Calculated properties

| formula | system | theory | remark | result |
|---|---|---|---|---|
| uncovered (0001) face of cobalt | Cl atom (bonded to 3 Co of the surface; one of 2 alike) of the adsorbed product of the step TiCl3* → TiCl2* + Cl* (earlier: TiCl4 dissociates at its bond to Cl), coverage 1.19 × 10¹⁴ cm⁻² | r2SCAN ΔSCF on r2SCAN+rVV10 geometries | not checked against measurements; the product may have lower forms | BE(Cl 2p3/2) + Φ(adsorbate-free surface) − BE(Cl 2p3/2, Cl bonded to Ti in TiCl$_4$ gas) -2.39 eV; Cl 2p3/2 BE shift, initial-state part (adsorbate-free surface WF added, reference: Cl bonded to Ti in gas-phase TiCl$_4$) 0.27 eV; Cl 2p3/2 BE shift due to final-state effects, referenced to Cl bound to Ti in TiCl$_4$ vapor (WF of the adsorbate-free surface added to the BE) -2.66 eV |
| hydroxylated monoclinic HfO2(001), with 7.6 bridging OH per nm² | Cl atom (bonded to Cl) of intact adsorbed Cl2, coverage 0.95 per nm² | PBEsol ΔSCF on r2SCAN+rVV10 geometries | not checked against measurements; less sure, as electrons probably drifted into a level that the hole pulls down | Cl 2p3/2 core-level shift (CLS) from Cl bonded to Cl in the free Cl$_2$ molecule -3.37 eV |
| Ge(100)-p(2×2) (clean, buckled dimers) | Cl atom (bonded to Ge of the surface; one of 2 alike) of the adsorbed product of the step MoO2Cl* → MoO2* + Cl* (earlier: MoO2Cl2 dissociates at its bond to Cl), coverage 0.78 × 10¹⁴ cm⁻² | PBEsol ΔSCF on r2SCAN+rVV10 geometries | not checked against measurements; the product may have lower forms | ΔBE(Cl 2p3/2) vs. Cl bonded to Mo in MoO$_2$Cl$_2$(g) -3.52 eV |
| uncovered (111) face of rhodium | Cl atom (in Cl3W; bonded to W, and to 2 Rh of the surface) of the adsorbed product of the step WCl4* → WCl3* + Cl* (earlier: WCl5 dissociates at its bond to Cl), coverage 1.01 × 10¹⁴ cm⁻² | RPBE ΔSCF on r2SCAN+rVV10 geometries | not checked against measurements; the product may have lower forms | BE(Cl 2p3/2) + Φ(adsorbate-free surface) − BE(Cl 2p3/2, Cl bonded to H in HCl gas) -3.52 eV |